Simulation summary

We ran vdW-DF-cx on Y2B3C in Imm2 (remark: doubtful: it includes the strain energy of another functional's geometry) and found that its enthalpy of mixing ΔH_mix from the P6/mmm end members YB2 and YC2 is -96.90 meV/atom.